Within PET-MAD-S 1.6 (machine-learned potential), Mg1 S2 [R-3m] (initialized in the R-3m phase) is found to have a formation energy of -1.05 eV/atom.
Within PBE+D3, Ba1 Ca3 O1 [Pm-3m] is found to have a formation energy of -0.81 eV/atom.
Ge2 Te5 Y2 [P-3m1] (-0.75% (0001) biaxial strain) was studied in HSE06@PBE, where its theoretical band gap equals 1.41 eV.
V5CrO9F3 [Amm2] was studied in PBE+U, where its lattice constant a equals 9.003 Å, its lattice constant b equals 6.411 Å and its lattice constant c equals 6.928 Å.